crystal, case, functional, perpendicular kinetic energy E⊥ of Re at 167.72 fs [eV], perpendicular kinetic energy E⊥ of Re at 215.72 fs [eV], perpendicular kinetic energy E⊥ of Re at 275.72 fs [eV]
clean Re(0001) surface, "recoil ejection of Re from the surface, single trajectory, 11.34 eV recoil of the topmost Re atom along the outward surface normal, 9 Re–Re bonds to the substrate, cell area 0.79 nm², T = 0 K", r2SCAN molecular dynamics, 1.18, 0.79, 0.60